Calculated properties

Compound	Theory	Remark	Adatom hop rate per path along the second-easiest diffusion direction at 25 °C [s⁻¹]	Adatom hop rate per path along the second-easiest diffusion direction at 100 °C [s⁻¹]	Adatom hop rate per path along the second-easiest diffusion direction at 250 °C [s⁻¹]	Adatom hop rate per path along the second-easiest diffusion direction at 400 °C [s⁻¹]
H adatom on bare GaN(10-10)	transition-state theory on HSE06//r2SCAN+rVV10 with r2SCAN+rVV10's prefactor	the same calculation in r2SCAN+rVV10 missed its lab check on barriers; the saddle lies beneath the surface	2.7e-25	1.1e-17	4.9e-09	0.00032
carbon adatom on tungsten (211)	transition-state theory on RPBE with PBEsol's prefactor	the same calculation in r2SCAN+rVV10 missed its lab check on barriers	0.0013	2.0	8200	820000
Ge single adatom on wurtzite-structure ZnO (10-10), no adsorbates	transition-state theory on rev-vdW-DF2 with r2SCAN+rVV10's prefactor	the same calculation in r2SCAN+rVV10 missed its lab check on barriers; the adatom is metastable, as it's lower once it enters or rearranges the surface	8.1e-13	6.4e-08	0.025	31
single In atom adsorbed on the bare (-111) surface of monoclinic ZrO2	transition-state theory on r2SCAN+rVV10	this method missed its lab check on barriers	77000	2.7e+06	1.6e+08	1.5e+09
a single Pd adatom on Si(100)-(2×1), with one H on each dimer atom	transition-state theory on PBEsol with r2SCAN+rVV10's prefactor	the same calculation in r2SCAN+rVV10 missed its lab check on barriers; the adatom is metastable, as it's lower once it enters or rearranges the surface	110	14000	3.3e+06	7e+07
a single Ga adatom on bare GaAs(110)	transition-state theory on PBEsol with r2SCAN+rVV10's prefactor	the same calculation in r2SCAN+rVV10 missed its lab check on barriers	1900	120000	1.4e+07	1.9e+08
a single Pt adatom on bare RuO2(110)	transition-state theory on RPBE with rev-vdW-DF2's prefactor	the same calculation in r2SCAN+rVV10 missed its lab check on barriers; the slab's magnetism may be an artefact	9.5e-05	0.19	1100	130000
nickel adatom on copper (110)	transition-state theory on PBEsol with r2SCAN+rVV10's prefactor	the same calculation in r2SCAN+rVV10 missed its lab check on barriers	2.9e-18	3.3e-12	2.7e-05	0.18